Computed values

amorphous HfO2 with 6.7 OH per nm², then modified (OH replaced by Cl: 1.7 per nm²), recoil ejection of Cl from the surface, kick along the outward normal to the Cl atom, which has 2 Cl-Hf bonds to the surface and lies 2.32 Å below the highest atom, 1.19 nm² cell at 0 K, one trajectory after a recoil of 6.859 eV | r2SCAN molecular dynamics (remark: a learned potential made the glass) | magnetic moment within the Cl's atomic spheres (at 71.74 fs): 0.00 μB
amorphous In-Ga-Zn oxide (In:Ga:Zn = 1:3:6), In atom (neighbours O at 2.05, 2.08, 2.16, 2.22 and 2.22 Å; nearest metal Zn at 2.97 Å; 2.37 Å from the defect) at an O vacancy (charge +2; the missing O was bonded to 1 In and 3 Zn; nearest metals Zn at 2.2 Å, Zn at 2.2 Å, Zn at 2.3 Å, In at 2.4 Å and Zn at 3.0 Å) | DFT-r2SCAN (remark: such values missed their lab check, which had only other elements; a learned potential made the glass; includes a lasting rearrangement of the glass) | quadrupole coupling C_Q of ¹¹⁵In: -272 MHz | field-gradient asymmetry η: 0.49
amorphous InGaZn4O7 capped with amorphous HfO2, O atom (bonded to 1 Ga at 1.84 Å, 1 Zn at 1.99 Å and 1 In at 2.15 Å; 2.0 Å from the defect's centre; 1.9 Å into the amorphous InGaZn4O7 from the interface) at a Zn vacancy with added H (charge -1; 1.4 Å into the amorphous InGaZn4O7 from the interface) in a stack | HSE06 ΔSCF (remark: atoms' shifts narrowly missed their lab check; one small model of the interface; includes a wider rearrangement of the stack; the passivant doesn't stay bonded at the defect) | core-level O 1s binding-energy shift (relative to the mean line inside the amorphous InGaZn4O7 without the defect): -0.11 eV
transition state of the gas-phase ligand exchange W((CH3)3CN)2(N(CH3)2)2 + AlH3 → WH((CH3)3CN)2(N(CH3)2) + AlH2(N(CH3)2), spin multiplicity 1, reaction step 2/2 | ωB97X-V | W-N distance (bond that the reaction breaks): 2.26 Å | W-N Mayer bond order (bond that the reaction breaks): 0.46 | Al-H distance (bond that the reaction breaks): 2.09 Å | Al-H Mayer bond order (bond that the reaction breaks): 0.20 | W-H distance (bond that the reaction forms): 1.82 Å | W-H Mayer bond order (bond that the reaction forms): 0.77
cubic ordered Ga0.75Al0.25P [P-43m, cubic], Fe substituting for Ga, chemically ordered alloy, elemental reservoirs (Δμ_i = 0 for all species) | rev-vdW-DF2 with HSE06 band edges (remark: not checked against measurements) | formation energy with Fermi level in mid gap: 1.69 eV | most stable charge with Fermi level in mid gap: -1 e
amorphous In-Zn oxide (In:Zn = 2:1), O atom (bonded to 3 In and 1 Zn at 2.10 to 2.20 Å), defect-free, quenched sample 6 | HSE06 on r2SCAN geometries (remark: such values missed their lab check; a learned potential made the glass) | quadrupole coupling C_Q of ¹⁷O: -2.29 MHz
cubic Ni3Si [Pm-3m, cubic], Rh_i migration | DFT-r2SCAN | Bader charge of Rh (at the transition state): -1.09 e | magnetic moment of Rh (at the transition state): 0 μB | relaxation volume (at the transition state): 26.3 Å³ | shortest Rh-Ni distance (at the transition state): 2.19 Å | shortest Rh-Si distance (at the transition state): 2.22 Å
O-vacancy defect close to the Al2O3-on-InP(001) interface (InP termination: In), 0.7 Å into the amorphous Al2O3 from interface 2, the lower cation-terminated (001) face of InP against Al2O3, at a site bonded to 2 Al + 1 In | TASK (remark: one site in one model; a lower structure may be missing; the same calculation in HSE06 missed its lab check) | effective correlation energy U (charge +1): 0.17 eV